1. Ba3Mg2Ag2Au4 (P-3m1): r2SCAN B_0 43 GPa
2. Au₄Sn₃Sb (I4/mmm): r2SCAN B_0 85 GPa
3. Y₃PdSn₃ (C2/m): r2SCAN B_0 79 GPa
4. NbWMo₄ (C2/m): r2SCAN B_0 263 GPa